{"compound": "a-InGaZnO (In:Ga:Zn = 3:2:1)", "system": "O atom (bonded to 2 In, 1 Ga and 1 Zn; 3.26 Å from the defect) at an O vacancy with one H 6.8 Å away (charge +1; as H on metal; the missing O was bonded to 2 In, 1 Ga and 1 Zn; the metals nearest to the vacant site are Zn at 1.9 Å, In at 1.9 Å, Ga at 2.3 Å, In at 2.5 Å and In at 3.4 Å)", "method": "LAK on r2SCAN geometries", "remark": "such values missed their lab check; a learned potential made the glass; includes a lasting rearrangement of the glass", "¹⁷O quadrupolar coupling constant C_Q [MHz]": 4.34}
{"compound": "indium zinc oxide (amorphous, 2 In per 1 Zn)", "system": "O atom (neighbours In at 2.07 Å (which has 5 O), In at 2.13 Å (5 O), In at 2.17 Å (5 O), In at 2.42 Å (6 O); 3.99 Å from the defect) at an O vacancy (charge +2; the missing O was bonded to 2 In and 1 Zn; nearest metals Zn at 1.5 Å, In at 2.1 Å, Zn at 2.7 Å, In at 2.9 Å and Zn at 3.1 Å)", "method": "LAK on r2SCAN geometries", "remark": "such values missed their lab check; a learned potential made the glass", "¹⁷O quadrupolar coupling constant C_Q [MHz]": 2.56, "EFG asymmetry parameter η": 0.57}
{"compound": "cyclo[C(CH3)(O)CHCCCH] surface species on rhodium (100)", "method": "RPBE//rev-vdW-DF2", "remark": "the same calculation in rev-vdW-DF2 missed its lab check", "formation energy (gas-phase references: CH4, H2O, H2) [eV]": 8.68}
{"compound": "unsupported (100) nanosheet comprising 3 cationic layers of t-Hf0.5Zr0.5O2 (P42/nmc)", "system": "Miller indices referred to a 3.6 × 3.6 × 5.2 Å cell, alternating Hf and Zr planes, clean surface", "method": "r2SCAN+rVV10", "remark": "not checked against measurements; the film left that phase as it relaxed, and what it became depends on the search; the k-mesh can miss a band edge", "ionisation potential referenced to the higher of the two faces' vacuum levels [eV]": 7.84, "theoretical VBM–CBM gap (counting any surface states) [eV]": 4.58}
{"compound": "a-InGaZnO (In:Ga:Zn = 1:3:6)", "system": "Zn atom (with a share of the trapped electrons; neighbours O at 1.93, 2.06 and 2.09 Å; nearest metal Ga at 2.47 Å; 1.67 Å from the defect) at an O vacancy holding one H (charge -1; as H on metal; the missing O was bonded to 1 Ga and 3 Zn; nearest metals Zn at 1.7 Å, Ga at 1.8 Å, Zn at 2.1 Å, Zn at 2.1 Å and Ga at 3.4 Å)", "method": "r2SCAN ΔSCF", "remark": "not checked against measurements; a learned potential made the glass; it may ionize in a larger cell; metals trap two of the electrons, and in HSE06 such forms are almost never as stable as charge +1; without the cell's charged background, about 0.2 eV higher per unit of positive charge", "core-electron binding energy shift ΔCEBE of Zn 2p from the Zn mean in the defect-free film [eV]": -0.25}
{"compound": "SiO2(101) (α-cristobalite, 4.9 single silanols/nm²)", "system": "reaction Al-O-H* + TiCl4 → Al-O-TiCl3* + HCl (next cycle's ligand exchange; following O-H* + AlMe3 → O-AlMe2* + CH4 and then O-AlMe2* + H2O → O-AlMe(OH)* + CH4 and then O-AlMe(OH)* + H2O → O-Al(OH)2* + CH4; the grafted Al is bonded to one O and one OH of the surface), slab area 1.63 nm² per cell", "method": "HSE06-D3(BJ)//r2SCAN+rVV10", "remark": "r2SCAN+rVV10 missed its lab check on barriers; the starting surface has a lower form", "activation energy Ea measured from the adsorbed state [eV]": 0.75, "transition state energy ETS referenced to the non-interacting reactants [eV]": -0.44, "back-reaction barrier from the surface-bound products [eV]": 0.43, "overall energy barrier including desorption (largest rise from any state to a subsequent one) [eV]": 0.75}
{"compound": "4H-SiC", "system": "Ir atom occupying a Si lattice site, 4H polytype, charge 0, spin 1/2, on the hexagonal site of Si, about Cs symmetry, nucleus: Ir with 4 C at 1.99 to 2.05 Å, part of the defect and with the most spin", "method": "HSE06", "remark": "transition-metal guests' couplings missed their lab check; much of the isotropic part may be the PAW potential's error; the PAW potential made test molecules' isotropic parts too large; the orbital term is left out, and may be large; the isotropic part lacks core polarization; in a test radical the isotropic part was over 25% off the all-electron value", "A_iso(¹⁹³Ir) [MHz]": -34.3}
{"compound": "hydrogenated amorphous silicon carbide (SiC:H) with 42% H (modelled as Si40C44H60)", "system": "reaction Si-C + CH3OH → Si-OCH3 + H-C of one molecule with one Si-C bond, at one 1.89 Å bond picked for a low product, with the attacked Si bonded to 4 C, and the leaving C to 1 H and 3 Si at angles of 84°, 113° and 116° to the bond", "method": "r2SCAN+rVV10", "remark": "barely checked against measurements; the glass is a bond-switching model; probably about 0.2 eV too low, to judge by coupled cluster on molecules", "transition state energy ETS (referenced to the free gas and pristine glass) [eV]": 1.69, "ΔE‡ relative to the molecule's lowest minimum beside the bond [eV]": 1.71}
{"compound": "trivalent germanium center back-bonded to three silicon atoms near the SiO2/Si0.75Ge0.25(001) interface (relaxed Si0.75Ge0.25)", "system": "0.5 Å into the Si0.75Ge0.25 from interface 2, total charge 0, reaction: Ge• + NH3 → Ge-NH2 + H", "method": "r2SCAN+rVV10", "remark": "one path at one site in one model; the bonds that change differ from those named; the released atom ends up bonded, not free; the products have a lower arrangement; not checked against measurements", "reverse activation energy [eV]": 0.40}
{"compound": "HfSiO4", "space_group": "I41/amd", "system": "Si on Hf's site next to a vacancy of O, charge 0", "method": "r²SCAN", "remark": "such values missed their lab check", "O 1s binding energy shift relative to defect-free bulk in the initial-state approximation (single atom 3.7 Å from the defect centre) [eV]": -0.32, "mean initial-state O 1s binding energy shift of 2 atoms at 3.8 Å from the defect centre, relative to the pristine crystal [eV]": -0.39}
{"compound": "fluorinated (111) surface of cubic bixbyite Y2O3 with 3.1 bridging F atoms per nm²", "system": "surface Y atom (bonded to 5 O, and to 2 O of the adsorbate; 1.4 Å below the adsorbate-free surface's top heavy atom) beside reacted acetylacetone (enol) (split into C5H7O2 (on Y) and H (on O)), θ = 0.52 nm⁻²", "method": "HSE06 ΔSCF on r2SCAN+rVV10 geometries", "remark": "its lab check passed, but had no case like this; its calibration, in a metal, may not carry over; other products may be lower; less sure for a transition metal in a compound", "EB(Y 3d5/2) (adsorbate-free surface E_vac = 0, calibrated to one experimental line) [eV]": 161.55}
{"compound": "Pd_Ni in FM Ni(100) (site depth 5.2 Å)", "method": "rev-vdW-DF2", "remark": "this method missed its lab check on pure metals", "incorporation energy of Pd in place of Ni with respect to crystalline Pd and ferromagnetic crystalline Ni [eV]": 0.24}
{"compound": "hexagonal La2O3", "space_group": "P-3m1", "system": "interstitial Pt, in the lowest form on its migration path", "method": "r²SCAN", "remark": "a rival form or path lies close; not checked against measurements", "minimum principal component of the elastic dipole tensor for q = 0 (positive = expansive) [eV]": 12.3, "second-largest principal component of the elastic dipole tensor for charge state 0 (positive if the defect expands the lattice) [eV]": 15.8, "P1 in the 0 charge state (elastic dipole principal values ordered P1 ≥ P2 ≥ P3, positive for dilatation of the crystal) [eV]": 29.2}
{"compound": "GaAs", "system": "Au atom occupying a Ga lattice site, 1×10^20 uncharged defects per cm³, each with 2 unpaired electrons", "method": "r2SCAN + T-matrix and Boltzmann transport", "remark": "this method missed its lab check; leaves out scattering by the defect's spin or reorientation; rough, as its electronic state depends on the k-points; sensitive to a small gap between the defect's levels", "κL at 200 K [W/m·K]": 21.9, "κL at 400 K [W/m·K]": 13.7, "κL at 600 K [W/m·K]": 10.0}
{"compound": "InGaZnO4", "space_group": "P2/m, #10", "system": "complex formed by an O interstitial and an O interstitial, cation-ordered structure, total magnetic moment 0 μB for q = 0 and 1 μB for q = -1, metastable configuration at q = 0", "method": "HSE06", "remark": "a lower electronic state was found; it has rearranged away from the named sites; one charge is never the lowest (negative U); the pair isn't bound at some charges; one vibration describes it poorly; such values missed their lab check", "S (q = 0, from the q = -1 geometry)": 72, "ħω_eff, charge state q = 0, along the 0/-1 configuration coordinate [meV]": 34, "ħω_eff, charge state q = -1, along the 0/-1 configuration coordinate [meV]": 36}
{"compound": "gaseous Co(CO)(NO)(NMe3)", "system": "name: carbonyl(nitrosyl)(trimethylamine)cobalt", "method": "G0W0@ωB97X-D3(BJ)//ωB97X-D3(BJ)", "remark": "not checked against measurements; spin-contaminated", "binding energy of occupied level 1 counted down from the HOMO, degenerate levels counted once [eV]": 7.1, "binding energy of occupied level 2 counted down from the HOMO, degenerate levels counted once [eV]": 7.3, "binding energy of occupied level 3 counted down from the HOMO, degenerate levels counted once [eV]": 7.4, "binding energy of occupied level 4 counted down from the HOMO, degenerate levels counted once [eV]": 7.4, "binding energy of occupied level 5 counted down from the HOMO, degenerate levels counted once [eV]": 7.7, "binding energy of occupied level 6 counted down from the HOMO, degenerate levels counted once [eV]": 8.3}
{"compound": "a-InGaZnO (In:Ga:Zn = 1:1:2)", "system": "Zn atom (bonded to 5 O; 3.30 Å from the defect) at an O vacancy (charge 0; the missing O was bonded to 2 Ga and 1 Zn; nearest metals Zn at 1.5 Å, Ga at 1.8 Å, Ga at 2.1 Å, Zn at 3.1 Å and Zn at 3.3 Å)", "method": "r²SCAN", "remark": "not checked against measurements; a learned potential made the glass; includes a lasting rearrangement of the glass; with the core hole its sign may differ", "Zn 1s binding energy shift without final-state effects, relative to the Zn average in the defect-free film [eV]": -0.33, "Zn 1s binding energy shift in the initial-state approximation, relative to the same atom without the defect [eV]": 0.01}
{"compound": "Bi3SbTe6", "space_group": "R-3m, #166", "system": "Ta interstitial, ordered phase of the alloy", "method": "r2SCAN+rVV10 with HSE06 band edges", "remark": "a lower state may be missing; a charge may not be stable; a further charge may be stable; this method missed its lab check", "q_max (stable charge states) [e]": 5}
{"compound": "monoclinic HfO2(-111) hydroxylated to 2.3 bridged and 2.3 terminal OH groups/nm²", "system": "O atom (bonded to C and Si) of intact adsorbed (3-aminopropyl)triethoxysilane, θ = 0.76 nm⁻²", "method": "r2SCAN ΔSCF on r2SCAN+rVV10 geometries", "remark": "not checked against measurements; partly dissociated, with a bond stretched by over 18%; a bond of the surface opens", "initial-state part of the O 1s shift (relative to O bonded to C and Si in gaseous APTES) [eV]": 0.37}
{"compound": "Mo2N", "space_group": "I4_1/amd, #141", "system": "freestanding 1.19-nm-thick (001)-oriented thin film, 18 atomic layers, 300 K, current along the in-plane ⟨100⟩ axis of lower conductance", "method": "PBEsol on rescaled r2SCAN geometries", "remark": "not checked against measurements", "ballistic conductance per unit width at E − EF = -0.2 eV [G₀/nm]": 8.76, "ballistic conductance per unit width at E − EF = -0.1 eV [G₀/nm]": 8.32, "ballistic conductance per unit width at E − EF = +0.1 eV [G₀/nm]": 5.76, "ballistic conductance per unit width at E − EF = +0.2 eV [G₀/nm]": 6.84}
{"compound": "gallium zinc oxide (amorphous, 1 Ga per 1 Zn)", "system": "O atom (bonded to 4 Zn; 3.94 Å from the defect) at an O vacancy holding two H (charge 0; as two H on metals; the missing O was bonded to 2 Ga and 1 Zn; nearest metals Ga at 1.8 Å, Ga at 2.1 Å, Zn at 2.1 Å, Ga at 3.5 Å and Zn at 3.7 Å)", "method": "LAK on r2SCAN geometries", "remark": "such values missed their lab check; a learned potential made the glass", "¹⁷O quadrupolar coupling constant C_Q [MHz]": 2.03}
{"compound": "a-InGaZnO (In:Ga:Zn = 2:3:1)", "system": "Ga atom (neighbours O at 1.87, 1.96, 1.97, 1.98 and 2.05 Å; nearest metal In at 3.04 Å; 3.98 Å from the defect) at an O vacancy (charge +2; the missing O was bonded to 4 In; nearest metals In at 2.0 Å, In at 2.3 Å, In at 2.3 Å, In at 2.4 Å and Ga at 3.8 Å)", "method": "HSE06 ΔSCF on r2SCAN geometries", "remark": "not checked against measurements; a learned potential made the glass; includes a lasting rearrangement of the glass; without the cell's charged background, about 0.2 eV higher per unit of positive charge", "core-electron binding energy shift ΔCEBE of Ga 2p from the Ga mean in the defect-free film [eV]": 0.38}
{"compound": "single Mg adatom at a triangular-microfacet step edge (B step) on the (0001) face of Hf", "method": "RPBE", "remark": "the same calculation in r2SCAN+rVV10 missed its lab check on barriers", "activation energy for adatom hopping on the upper terrace [eV]": 0.125, "step-down diffusion barrier via atomic exchange, relative to the upper-edge site [eV]": 0.932, "EES (exchange), descent saddle relative to terrace saddle [eV]": 0.838}
{"compound": "initially clean α-Al2O3(1-102) surface with 0.8 O atoms per nm² each replaced by 2 Br", "system": "reaction O(surface) + Br2(g) → 2 Br(surface) + 1/2 O2(g), 1.22 nm^2 surface supercell", "method": "r2SCAN+rVV10", "remark": "not checked against measurements", "mean differential reaction energy over the range from zero to this coverage [eV]": 0.30}